When HfNb3Si3Ge [Pm] is calculated with DFT (PBE), the lattice constant a is 5.126 Å, the lattice constant b is 3.776 Å, the lattice constant c is 6.718 Å, the density is 7.843 g/cm³, the mean distance to the nearest neighbour is 2.548 Å and the β of the conventional cell is 90.46 °.
Experiment gives unstrained BaCl2 (Pnma) a density of 3.86 g/cm³ (anhydrous). We ran DFT (PBEsol) on cubic barium chloride (+1% uniaxial strain along [001]) and found that its density is 3.628 g/cm³, its mean distance to the nearest neighbour is 3.140 Å, its shortest distance from Cl to its first shell of neighbours is 3.140 Å, its longest distance from Cl to its first shell of neighbours is 3.140 Å and its mean transverse strain is -0.282 %.
When Au3Ag4In5 [Cm] is calculated with SevenNet-0 (machine-learned potential) (remark: without LO-TO splitting), the top optical phonon is 161 cm⁻¹.
We ran DFT (PBE) on MgCu2SiO4 [P-3m1] (at 2 GPa) and found that its change in volume is -1.599 %.
When a sheet of CeTe3 is calculated with MS2 (remark: doubtful), the net moment is 0.20 μB per atom.
We ran DFT (PBEsol) on TiPdZn2 [Fm-3m] and found that its lattice constant a is 6.078 Å, its density is 8.431 g/cm³ and its mean distance to the nearest neighbour is 2.632 Å.
Experiment gives AgGaS2 (I-42d) a band gap of 2.75 eV (298 K). When tetragonal silver gallium sulfide is calculated with HSE06@PBE, the calculated smallest direct gap is 2.211 eV.
When HfS2O6 [Pa-3] is calculated with MACE-MPA-0 (machine-learned potential), the lowest optical phonon at the zone centre (negative if imaginary) is 54.80 cm⁻¹.